| Formula | Symmetry | System | Method | Remark | Result |
|---|---|---|---|---|---|
| monoclinic ZrO2 | P21/c | (Cl(O) + V(O)) complex, charge +2, spin 1/2, on the O site with 3 Zr at a mean 2.09 Å and the O site with 3 Zr at a mean 2.09 Å, about C1 symmetry, nucleus: Zr with 6 O at 2.03 to 2.28 Å, 3.48 Å from the atom with the most spin | HSE06 | not checked against measurements | e²qQ/h (⁹¹Zr) -56.4 MHz; η 0.50 |
| rutile (TiO2) | - | Pt(Ti), N↑ − N↓ equivalent to 1 μB at q = +1 and 0 μB at q = 0 | r2SCAN | depends on the cell's size; the host also self-traps holes; such barriers missed their lab check, and real ones can be far lower | classical barrier to hole trapping by the defect in charge state 0, from configuration-coordinate curves 0.05 eV |
| amorphous In-Ga-Zn oxide (In:Ga:Zn = 1:3:2) | - | H atom (neighbours Zn at 1.64 Å (which has 3 O), Zn at 1.71 Å (2 O); nearest O at 2.62 and 2.63 Å) at an O vacancy with one H 2.1 Å away (charge -1; as H on metal; the missing O was bonded to 1 In, 1 Ga and 1 Zn; the metals nearest to the vacant site are Zn at 1.5 Å, Ga at 1.6 Å, In at 2.4 Å, Ga at 3.1 Å and Zn at 3.3 Å) | r2SCAN | such values missed their lab check, which had only other elements; a learned potential made the glass; the structure isn't a minimum in HSE06; metals trap two of the electrons, and in HSE06 such forms are almost never as stable as charge +1 | C_Q(²H) 0.088 MHz; quadrupole asymmetry parameter η 0.06 |
| hydroxylated (0001) surface of hexagonal La2O3 with 10.0 OH groups per nm² | - | surface O atom (bonded to H and 2 La, and to Al of the adsorbate; donating an H bond to O; 0.1 Å above the adsorbate-free surface's top heavy atom) beside the adsorbed product of the step O-AlMe2* + H2O → O-AlMe(OH)* + CH4 (earlier: AlMe3 monomer binds at O-H and loses Me as CH4), adsorbed at a surface density of 0.83 × 10¹⁴ per cm² | HSE06 ΔSCF on r²SCAN+rVV10 geometries | its lab check passed, but had no case like this; one of several forms of this termination; the surface is metastable, as it has a lower form; the substrate's O line converged slowly; the product may have lower forms; a little less sure, as it converged slowly | O 1s BE shift from the substrate signal 3.22 eV |
| amorphous 3:1:1 indium-gallium-zinc oxide | - | O atom (bonded to 2 In, 1 Ga and 1 Zn; 3.18 Å from the defect) at interstitial H (charge -1; as H on metal; nearest metals In at 1.9 Å, In at 1.9 Å, Ga at 3.2 Å, Ga at 3.3 Å and Ga at 3.3 Å) | r2SCAN | not checked against measurements; a learned potential made the glass; usually not the lowest form at this charge; without the cell's charged background, about 0.2 eV higher per unit of positive charge; with the core hole its sign may differ | O 1s BE shift (initial state only) vs. mean O BE of the defect-free film 0.61 eV; O 1s binding energy shift without final-state effects, relative to the same atom in the absence of the defect -0.07 eV |
| clean GaAs(001)-c(4×4)β | - | reaction NH3(g) → NH2* + H* (dissociative adsorption) at the two atoms of one dimer (bare As and bare As), the dimer is the middle one of its block, 1.28 nm² cell | transition-state theory on r²SCAN+rVV10 | this method missed its lab check on barriers | log rate (base 10, s⁻¹ per free site) with the gas at 1 Torr as the initial state, at 400 °C -12.1; log rate (base 10, s⁻¹ per free site) with the gas at 1 Torr as the initial state, at 550 °C -9.4; log rate (base 10, s⁻¹ per free site) with the gas at 1 Torr as the initial state, at 700 °C -7.4; log10 of the rate constant in s⁻¹ from the adsorbed state at 400 °C -5.4; log10 of the rate constant in s⁻¹ from the adsorbed state at 550 °C -2.4; log10 of the rate constant in s⁻¹ from the adsorbed state at 700 °C -0.3 |
| AuAl2 | Fm-3m | free-standing 0.96 nm diameter [100] nanowire, 24 atoms per repeat, as Al16Au8 | PBEsol on rescaled r²SCAN geometries | - | DOS at E_F 0.333 states/(eV atom) |
| amorphous TeO2 network | - | reaction Te-O + HF → Te-F + H-O of one molecule with one Te-O bond, lowest of all such bonds tested | r²SCAN+rVV10 | this method missed its lab check on reaction energies; a learned potential made the glass; the attacked bond doesn't fully break | energy of reaction from the separated gas molecule and glass, negative when energetically favored -1.18 eV |
| Ta4N5 | I4/m | Sb migration by the interstitial mechanism | r2SCAN | not checked against measurements; a lower, disordered structure isn't counted | true interstitial energy above the ground-state configuration on a host lattice site 0.79 eV |
| interstitial O near the a-ZrO2/a-Al2O3 interface | - | a-Al2O3, 0.2 Å from interface 2, neighbours 1 Al + 1 O + 2 Zr at q = 0, 2 Al + 1 Zr at q = -2 | HSE06 | one site in one model; a metastable level; this method missed its lab check; includes rebonding | 1D configuration coordinate offset ΔQ, charge states 0/-1 4.2 amu^½ Å |
| reaction Ta(Cp)* + H* → Ta* + CpH* on N-terminated ε-TaN(10-11) | - | - | harmonic transition-state theory on RPBE//rev-vdW-DF2 | only an estimate, as no saddle converged | lg(k_f/s⁻¹) at 200 °C, site-normalised, unit coverages -29.9; lg(k_f/s⁻¹) at 300 °C, site-normalised, unit coverages -22.2; lg(k_f/s⁻¹) at 400 °C, site-normalised, unit coverages -16.7; 300 °C reverse rate constant per site at unit coverages, log10(k/s⁻¹) 0.5 |
| dissociation of adsorbed NH2 into NH* and H* on Al-terminated Ni2Al3(10-11) | - | - | RPBE//rev-vdW-DF2 | - | E_a from the adsorbed reactant 1.75 eV |
| SiO2 (amorphous, free surface OH: 1.4 nm⁻²) | - | etch step (*O)2SiF2 + HCl(g) → (*O)SiClF2 + *OH (HCl breaking the Si-O back bond; once the site has reacted with 1 HF), Si center, neighbors before reaction F (1.58 Å), F (1.58 Å), O (1.59 Å) and O (1.61 Å), scission of the 1.59 Å bond, 1.45 nm² cell | r²SCAN+rVV10 | one patch of a glass that a learned potential made; one site of one small amorphous model; the surface is metastable, as it has a lower form | highest occupied level of the slab relative to the vacuum level before reaction -8.19 eV; vacuum-referenced lowest unoccupied eigenvalue of the slab prior to the step -2.19 eV; Δμ_z per cell (surface with adsorbed products − initial surface, z pointing out of the surface) -0.03 e Å |
| an extra Co atom in amorphous As2Se3 | - | charge +3, Fermi level at mid-gap, mean over cells' lowest sites | r²SCAN+rVV10 on r²SCAN geometries | not checked against measurements; a learned potential made the glass; charge or spin leaves the guest in some cells; the guest binds to a flaw of the glass in some cells | solution energy with respect to elemental bulk Co 1.70 eV; solution energy relative to a free Co atom -3.19 eV |
| F-43m GaP host with tellurium incorporated at 3.12% of the phosphorus lattice positions (7.7×10²⁰ cm⁻³) | - | periodically repeated neutral dopants, lattice constants fixed at the undoped r2SCAN values, no SOC | LAK on r²SCAN geometries | the same calculation in HSE06 missed its lab check | rigid-band conductivity effective mass of the pure host at the same free-electron density 0.443 m0; unscreened plasma energy of the undoped host in the rigid-band approximation at the same electron concentration 1.55 eV |
| interstitial In near the a-Al2O3/a-InGaZn4O7 interface | - | host a-InGaZn4O7, depth from interface 2: 0.7 Å, bonded neighbors: 5 O at q = +3, 5 O at q = +1 | HSE06 | one site in one model; the defect moves or rebonds away from this site | net spin magnetic moment in charge state +3 0.00 Bohr magnetons; minimum bond length at the In atom (In–O bond), charge state +3 2.097 Å; IAO charge of the In atom, charge state +3 1.17 e |